Calculated properties

β-Si₃N₄, complex of a P dopant on a Si site and the N vacancy (PSi–VN), charge -1, spin 1/2, on the N site with 3 Si at a mean 1.74 Å, about C1 symmetry, nucleus: P with 3 N at 1.74 to 1.78 Å, part of the defect and with the most spin
functional: HSE06
remark: this charge is never the stable one; the isotropic part lacks core polarization
³¹P A-tensor principal component of least magnitude: -69.5 MHz
median-magnitude eigenvalue of A(³¹P): -211 MHz
largest-magnitude principal value of the ³¹P hyperfine tensor: -229 MHz

cubic Dy₂O₃ in Ia-3, No. 206, N dopant on an O site (NO)
functional: HSE06
remark: a further charge may be stable; not checked against measurements
maximum stable charge state: 3 e
minimum stable charge q_min: -1 e

Si0.5Ge0.5(100)-(2×1), with one H on each dimer atom, etch step (*GeH)(*Si)2SiH + HCl(g) → (*GeH)(*Si)SiHCl + *SiH (HCl breaking the Si-Si back bond), at the Si that starts bonded to H at 1.49, Si at 2.35, Si at 2.36 and Ge at 2.46 Å, whose 2.36 Å bond breaks, 1.22 nm² cell
functional: transition-state theory on rev-vdW-DF2//r2SCAN+rVV10
remark: r2SCAN+rVV10 missed its lab check on barriers; a lower path may exist; one random arrangement of the alloy
log₁₀ of the barrier-crossing rate (s⁻¹ per free site) from the gas phase at 25 °C and 1 Torr: -14.5
log₁₀ of the barrier-crossing rate (s⁻¹ per free site) from the gas phase at 250 °C and 1 Torr: -6.9
log₁₀ of the barrier-crossing rate (s⁻¹ per free site) from the gas phase at 600 °C and 1 Torr: -2.7
log10 of the forward rate constant (s⁻¹) at 25 °C, starting from the adsorbed reactant: -8.0
log10 of the forward rate constant (s⁻¹) at 250 °C, starting from the adsorbed reactant: 0.5

single Y atom on freestanding 1H-TaS₂ monolayer with an S divacancy formed by removing the top and bottom S atoms of one column
functional: RPBE on rev-vdW-DF2 geometries
remark: the same calculation in r2SCAN+rVV10 missed its lab check; a lower state that displaces an atom of the sheet isn't counted
E_ads at the most favorable site, referenced to the isolated atom, positive for binding: 5.66 eV
energy of the lowest-energy site referenced to the adatom on the pristine sheet: 0.21 eV

bare monoclinic ZrO2(-111), surface Zr atom (bonded to 6 O, and to O of the adsorbate; 0.8 Å below the adsorbate-free surface's top heavy atom; one of 2 alike) beside reacted H2O2 (split into HO2 (on Zr) and H (on O)), coverage 0.75 per nm²
functional: r2SCAN+rVV10
remark: other products may be lower
Zr-O bond length (min): 1.98 angstrom
largest bond length d(Zr–O): 2.38 angstrom
Zr(surface)-O(adsorbate) bond distance: 2.38 angstrom

the aqueous equilibrium [Sb(OH)3] + H3PO4 + H2O ⇌ [Sb(H2PO4)(OH)2(H2O)2], ligand, in any protonation state: phosphate
functional: r2SCAN-D4/SMD//B3LYP-D4 with 12 explicit outer waters
remark: not checked against measurements, and ωB97M-V/SMD's mean absolute error on binding constants is 1.8 log units
log10 equilibrium constant (25 °C): -3.6

Be-doped polar orthorhombic HfO₂ (Pca2₁) with Be on 9.38% of cation sites and charge-compensating vacancies on 4.69% of O sites, zero external stress, random alloy modelled by one Hf₂₉Be₃O₆₁ SQS
functional: HSE06
remark: not checked against measurements; the polar phase is strongly distorted; a more distorted form of the stress-free polar phase is lower
direction-averaged optical permittivity: 4.21

glassy Ga₂O₃, O atom (bonded to 3 Ga; 2.62 Å from the defect) at interstitial H (charge +1; as a hydroxyl; nearest metals Ga at 2.2 Å, Ga at 2.3 Å, Ga at 2.6 Å, Ga at 2.9 Å and Ga at 2.9 Å)
functional: r2SCAN
remark: such values missed their lab check; a learned potential made the glass; includes a lasting rearrangement of the glass
¹⁷O NMR quadrupolar coupling parameter C_Q: 5.08 MHz
quadrupolar asymmetry parameter η_Q: 0.78

Si(100)-(2×1), with one F on each dimer atom, etch step (*Si)2(*SiF)SiF + HF(g) → (*Si)2SiF2 + *SiHF (HF breaking the Si-Si dimer bond; doped with P; P in place of a subsurface Si, two bonds from the site), 1.18 nm² cell
functional: r2SCAN+rVV10
remark: a state is metallic, and so sensitive to the k-mesh; for very heavy doping, and the dopant's effect is uncertain by about 0.1 eV
change in the slab's outward dipole per simulation cell from the unreacted surface to the products before desorption: 0.11 e Å

the gas-phase reaction SnF4(OMe2) → SnF4 + Me2O
functional: PBE0-D3(BJ)
remark: not checked against measurements
BDE_298: 79.0 kJ mol⁻¹
reaction entropy at 298 K and 1 bar: 148 J/(mol K)

monoclinic ordered Hf₀.₅Zr₀.₅O₂ in Pc, No. 7, complex of a F dopant on an O site and the H interstitial (F_O–Hᵢ), polar orthorhombic phase, Hf and Zr in alternate (001) planes, charge -2, at a 3-fold site of O, C1 symmetry, local vibrational mode: the highest of 3
functional: r2SCAN
mode frequency (harmonic): 1707 cm^-1
harmonic wavenumber for a supercell of 96 lattice sites with single-k-point sampling: 1719 cm^-1
harmonic frequency with the defect's H replaced by D: 1217 cm^-1

cleavage of the Ge-O bond in the Ge model cluster GeH₂(GeH₃)-OH by aqueous HCl, reactants plus 3 explicit H2O, preformed etchant complex conc. 1 M, associative mechanism
functional: PBE0-D3(BJ)/SMD//B3LYP-D4
remark: this method missed its lab check
free energy of activation ΔG_act (25 °C, max. rise from reactants or any prior minimum): 24.7 kJ mol⁻¹
log10(k_Eyring/s⁻¹) per bond at 25 °C with 1 mol/L pre-associated etchant: 8.5

bare GaN(10-10), etch step (*N)2(*NH)GaCl → the surface without it + GaCl(g) (GaCl leaving; once the site has reacted with 1 HCl), 0.99 nm² cell
functional: r2SCAN+rVV10
remark: it's only for a move to another site; the saddle covers only part of the step; the saddle may be that of another motion; charges from the smooth valence density
transition-state Bader charge q of the reacting gallium atom: 1.57 e

pristine Pt(111) surface, reaction SiMe3(NMe2) → SiMe3* + NMe2* (dissociative adsorption), surface cell area 1.07 nm²
functional: r2SCAN+rVV10
remark: not checked against measurements; its electronic state is in doubt
adsorption energy of the reactant before it reacts (negative values mean binding): -1.55 eV
reaction energy with the separated reactants as the zero of energy, to the product: -1.37 eV
E_rxn at the most stable site found (product vs. separated reactants): -1.86 eV

gas-phase reaction Co(CO)4 → Co(CO)3 + CO
functional: a collision-limit estimate on r2SCAN-D4//PBE0-D3(BJ) with Lindemann falloff
remark: not checked against measurements
upper-limit log10 k (k in s⁻¹) at 300 °C with 100 Pa of N₂ as bath gas: 2.7

WH₂F⁻(g) → WH₂⁻(g) + F(g)
functional: ωB97M-V//ωB97X-D3(BJ)
remark: not checked against measurements
0 K dissociation energy: 6.13 eV

a-HfO₂ (6.7 OH/nm²), HfI4 adsorbed on a full inhibitor layer of butylphosphonic acid (bound by BuPO3H2 + OH* → PC4H10O3* + H2O; 3.3 per nm²), less one molecule per cell,, cell footprint 1.19 nm², gas pressure set to 10 Pa
functional: transition-state theory on r2SCAN+rVV10
remark: not checked against measurements; one patch of a glass that a learned potential made; with estimated vibrations
log₁₀ of the equilibrium fractional surface coverage of the undissociated molecule at 250 °C, reactions excluded: -0.1

zinc blende GaP, Mg dopant on a Ga site (MgGa), defect charge of -1
functional: HSE06
Mg–P interatomic distance (4 closest P neighbours): 2.46 angstrom
harmonic magnesium–phosphorus stretch constant for the 4 closest phosphorus atoms: 5.8 eV/Å²

cubic SrTiO3 in Pm-3m, W on Sr's site
functional: HSE06
remark: spin-orbit coupling matters here, and is left out; less sure for a partly filled d or f shell; the host's gap is unsure
(+4/+2) thermodynamic transition level above the valence band edge: 2.83 eV
(+4/+2) thermodynamic transition level below the conduction band edge: 0.50 eV

gallium-doped wurtzite Al₀.₆₇Sc₀.₃₃N (8.33% of cation sites), (0001) film, -1% epitaxial strain, one Al₂₈Sc₁₆Ga₄N₄₈ SQS supercell
functional: r2SCAN+rVV10
crystal volume per cation-sublattice site: 23.01 Å3
c/a ratio: 1.572
average internal structural parameter u: 0.3883
average in-plane stress (positive = tensile, negative = compressive): -3.1 GPa

gas-phase dissociative electron attachment e⁻ + NiMe → Ni⁻ + CH3
functional: ωB97M-V//ωB97X-D3(BJ)
remark: not checked against measurements; the double hybrid and the other functionals disagree
thermodynamic threshold (T = 0 K): 1.56 eV

bare W(110), reaction HfCl4 → HfCl3* + Cl* at a full inhibitor layer of p-toluidine (bound by toluidine → C7H8N* + ½ H2; 2.0 per nm²), 1.48 nm² cell
functional: rev-vdW-DF2//r2SCAN+rVV10
remark: not checked against measurements; an unconfirmed saddle
energy of the transition state with respect to the separated reactants: -0.09 eV
E_a from the adsorbed state: 1.07 eV
transition-state energy difference between the inhibited and uninhibited surfaces (inhibited − uninhibited, each at its best site): 2.53 eV

amorphous In-Ga-Zn oxide (In:Ga:Zn = 1:1:2), Zn atom (bonded to 4 O; 3.42 Å from the defect) at an O vacancy (charge +2; the missing O was bonded to 2 In and 2 Zn; nearest metals Zn at 2.1 Å, In at 2.1 Å, In at 2.5 Å, Zn at 2.7 Å and Zn at 3.3 Å)
functional: r2SCAN
remark: such values missed their lab check; a learned potential made the glass
C_Q (e²qQ/h) of ⁶⁷Zn: 28.2 MHz
quadrupolar asymmetry parameter η_Q: 0.70

gas-phase reaction Sb(NEt2)3 + H2O → Sb(NEt2)2(OH) + HNEt2
functional: CCSD(T)//PBE0-D3(BJ)
remark: not checked against measurements
ΔH_rxn at 298 K: -23.4 kJ mol⁻¹

gaseous GeCl3(NEtMe), name: trichloro(ethylmethylamino)germane
functional: ωB97M-V without VV10//ωB97X-D3(BJ)
remark: not checked against measurements
electronic contribution to the mean static polarizability: 17.2 Å3

the gas-phase ion-pair formation e⁻ + HfHCl → HfCl⁺ + H⁻ + e⁻
functional: CCSD(T)//ωB97X-D3(BJ)
remark: not checked against measurements
thermodynamic threshold (T = 0 K): 9.17 eV

alpha-quartz SiO₂ in P3₂21, No. 154, complex of a C dopant on a Si site and a S dopant on an O site (CSi–SO), charge state 0, C1 symmetry
functional: RPBE at r2SCAN's lattice
average C–O bond length over 3 bonds to the defect C: 1.399 angstrom

Al(CH3)Cl2 adsorbed on Mo(321)
functional: detailed balance with unit sticking on optB88-vdW//rev-vdW-DF2
remark: the same calculation in rev-vdW-DF2 missed its lab check on binding energies; some starts fell apart, so it may be short-lived
lg(k_des/s⁻¹) at T = 200 °C: -13.9
lg(k_des/s⁻¹) at T = 300 °C: -8.4
lg(k_des/s⁻¹) at T = 400 °C: -4.6

amorphous In-Ga-O with In:Ga = 3:1, O atom (neighbours In at 2.13 Å (which has 6 O), In at 2.17 Å (6 O), In at 2.26 Å (6 O), In at 2.39 Å (5 O); 3.6 Å from the defect) at interstitial H (charge -1; as H on metal; nearest metals In at 1.9 Å, In at 2.0 Å, Ga at 3.0 Å, In at 3.1 Å and In at 3.4 Å)
functional: r2SCAN
remark: such values missed their lab check; a learned potential made the glass; usually not the lowest form at this charge; includes a lasting rearrangement of the glass; the sign means little, as η is near 1
¹⁷O NMR quadrupolar coupling parameter C_Q: -2.26 MHz
quadrupolar asymmetry parameter η_Q: 0.98

gas-phase abstraction pathway from AlH(CH₃)₂ + Cl to AlH(CH₂)(CH₃) + HCl
functional: PBE0-D3(BJ)//ωB97X-D3(BJ)
remark: the same calculation in ωB97M-V missed its lab check on activation energies; the saddle lies below the separated products
H(TS) − H(separated reactants) at 298 K on the doublet (S = 1/2) surface: -52.2 kJ mol⁻¹

amorphous In-Ga oxide (In:Ga = 1:5), Ga atom (bonded to 5 O; to 4 O without the defect; 3.09 Å from the defect) at an O vacancy holding one H (charge -1; as H on metal; the missing O was bonded to 3 Ga; nearest metals Ga at 2.1 Å, Ga at 2.2 Å, Ga at 2.3 Å, Ga at 3.1 Å and Ga at 3.7 Å)
functional: r2SCAN
remark: not checked against measurements; a learned potential made the glass; metals trap two of the electrons, and in HSE06 such forms are almost never as stable as charge +1; includes a lasting rearrangement of the glass; without the cell's charged background, about 0.2 eV higher per unit of positive charge; with the core hole its sign may differ
Ga 1s binding energy shift in the initial-state approximation, relative to the Ga mean in the pristine film: -0.23 eV
initial-state gallium 1s core-electron binding energy minus that of the same atom without the defect: -0.49 eV

trimethylgallium molecule adsorbed on the bare (110) surface of GaAs, coverage 0.74 per nm², reacted: split into GaC2H6 (on As) and CH3 (on Ga), 1 Ga-C bond opened
functional: HSE06-D3//r2SCAN+rVV10
remark: the same calculation in r2SCAN+rVV10 missed its lab check; other products may be lower
reactive adsorption energy E_ads vs. gas-phase adsorbate (more negative = stronger binding): -1.63 eV